Calculated properties

r²SCAN predicts that SrZn2Ge2 in I4/mmm (at the r2SCAN equilibrium geometry) has a ballistic conductance per area (across the (001) plane) of 0.205 ×10¹⁵ S/m², a ballistic conductance per area (across the (100) plane) of 0.266 ×10¹⁵ S/m², a ballistic conductance per area (across the (110) plane) of 0.259 ×10¹⁵ S/m², a ballistic conductance per area (across the (101) plane) of 0.262 ×10¹⁵ S/m² and a ballistic conductance per area (across the (111) plane) of 0.257 ×10¹⁵ S/m².
PBE0-D3(BJ)/SMD//B3LYP-D4 with 12 explicit outer waters gives the aqueous complexation of [Ga(C3H2O4)(H2O)4]⁺ by C3H2O4²⁻ yielding [Ga(C3H2O4)2(H2O)2]⁻ + 2 H2O (ligand, in any protonation state: malonate) (remark: the same calculation in ωB97M-V/SMD missed its lab check; the method's mean absolute error on like measurements is 2.2 log units) a log10 of the binding constant at 25 °C of 8.4.
PBE0-D3(BJ) gives the gas-phase reaction SiMe3(NEt2) → SiHMe3 + EtN=CHMe (remark: not checked against measurements) a reaction enthalpy at 298 K of 132.6 kJ/mol and a reaction entropy at 298 K and 1 bar of 177 J/(mol K).
optB88-vdW//rev-vdW-DF2 gives the decomposition of surface-bound MoOF3 to surface-bound MoOF2 and fluorine adatom on Mo(321) (remark: this method puts whole depositions too far uphill) a reaction energy (each species adsorbed separately) of -0.75 eV.
ωB97M-V//r2SCAN+rVV10 predicts that the reaction GeH4(g) + Cl* → H* + GeH3Cl(g) (exchange with a surface group; the two bonds swap partners) at a surface Si atom on unrelaxed (coherent) Si0.5Ge0.5(001)-(2×1) layer with the in-plane lattice of Si, −2.0% strain, Cl-terminated surface (periodic surface cell, 2.36 nm²) (remark: not checked against measurements; one random arrangement of the alloy) has an adsorption energy before reaction (negative if bound) of -0.14 eV, a reaction energy (from the separated reactants to the separated products) of 0.23 eV, a reaction energy (from the separated reactants to the adsorbed products, before desorption) of 0.02 eV and a desorption energy of the gaseous product of 0.21 eV.
transition-state theory on ωB97M(2)//PBE0-D3(BJ) predicts that the gas-phase reaction Ti(NMe2)3(NEt2) → TiH(NMe2)3 + EtN=CHMe (remark: not checked against measurements) has a log10 of the high-pressure rate constant in s⁻¹ (200 °C) of -7.3, a log10 of the high-pressure rate constant in s⁻¹ (300 °C) of -3.8 and a log10 of the high-pressure rate constant in s⁻¹ (400 °C) of -1.3.
HISS predicts that N occupying the oxygen site in a-InGaZnO4 (O position with first-shell Ga at 1.84, 1.88 Å and Zn at 2.03 Å in the undefected host, E_F at the CB minimum, (1/2)N2 and (1/2)O2 as energy references) (remark: a learned potential made the glass; not checked against measurements, and a related check on crystals missed; a single hole may be bound too weakly; one site in one model) has a formation energy (charge 0) of 4.90 eV.
LAK on r2SCAN geometries gives ZnO (P63mc) with F on 6.25% of the O sites (2.6×10²¹ cm⁻³) (periodic array of neutral dopants, at the undoped r2SCAN lattice, no spin-orbit coupling) (remark: the same calculation in HSE06 missed its lab check) a rise of the absorption edge (undoped host with as many electrons in rigid bands) of 1.965 eV, an optical effective mass (undoped host with as many electrons in rigid bands) of 0.579 m_e and a unscreened plasma energy (undoped host with as many electrons in rigid bands) of 2.51 eV.
B2GP-PLYP-D3(BJ)//ωB97X-D3(BJ) predicts that the gas-phase ion-pair formation e⁻ + PCl2(OtBu) → PCl2⁻ + OtBu⁺ (rearranged) + e⁻ (remark: not checked against measurements) has a thermochemical threshold energy at 0 K of 8.00 eV.
DD-r2SCAN gives N on O's site next to a vacancy of Zn in wurtzite ZnO in P63mc (in its lowest form at each charge) (remark: not checked against measurements) a lowest principal value of the elastic dipole (positive if it expands the crystal) (charge -2, Fermi level at the valence band top) of 1.2 eV, a middle principal value of the elastic dipole (positive if it expands the crystal) (charge -2, Fermi level at the valence band top) of 3.3 eV and a highest principal value of the elastic dipole (positive if it expands the crystal) (charge -2, Fermi level at the valence band top) of 3.4 eV.
r2SCAN+rVV10//rev-vdW-DF2 gives the reaction CCHCC* → CCHC* + C* on Ir(211) (remark: the same calculation in rev-vdW-DF2 missed its lab check) an activation barrier from the adsorbed reactant of 1.54 eV.
r2SCAN+rVV10 gives a slab model of the monoclinic Hf0.5Zr0.5O2 (110) surface (P21/c, free-standing, 8 cation layers) (alternating Hf/Zr layers, 1 substitution(s) of 2 F for one O per 38 Å² cell on each side) (remark: not checked against measurements) a spacing between cation layers 7 and 8 (counted from the face with the higher vacuum level) of 1.413 Å.
r2SCAN+rVV10 gives Sn_6/β-Mo2N(001) (bare surface) (most stable configuration found, no reaction with the surface) (remark: this method missed its lab check; the slab's magnetism may be an artefact) a binding energy per atom against isolated adatoms (positive if bound) of -0.23 eV, an energy to detach one atom as an isolated adatom of -0.71 eV, a binding energy per atom against free atoms (positive if bound) of 4.28 eV, an energy to split into adsorbed clusters of 4 and 2 atoms of -0.15 eV and an energy to split into adsorbed clusters of 3 and 3 atoms of -0.34 eV.
r2SCAN-D4//ωB97X-D3(BJ) predicts that the gas-phase protolysis Rh(acac)(cod) + HCOOH → Rh(HCOO)(cod) + Hacac (Hacac: acetylacetone (enol), acac: acetylacetonate, cod: 1,5-cyclooctadiene) (remark: the same calculation in ωB97M-V missed its lab check on activation energies; the saddle lies below the separated products) has an activation enthalpy at 298 K (from separated reactants, singlet path) of -23.1 kJ/mol.
HSE06 on r2SCAN geometries predicts that an O atom (bonded to 2 In and 1 Zn; 3.18 Å from the defect) at interstitial H (charge -1; as H on metal; nearest metals Zn at 1.7 Å, Zn at 1.7 Å, In at 3.0 Å, In at 3.2 Å and Ga at 3.3 Å) in amorphous In-Ga-Zn oxide (In:Ga:Zn = 3:1:2) (remark: such values missed their lab check; a learned potential made the glass; the structure isn't a minimum in HSE06; usually not the lowest form at this charge; includes a lasting rearrangement of the glass) has a quadrupole coupling C_Q of ¹⁷O of 4.29 MHz.
ωB97M-V//ωB97X-D3(BJ) predicts that gaseous LiI (name: lithium iodide) has a Li 2s share of the extra electron's orbital in the relaxed anion of 76 %, a share of the extra electron's orbital in the relaxed anion that lies outside the free atoms' occupied shells of 18 % and a root-mean-square radius of the extra electron's orbital in the relaxed anion of 3.3 Å.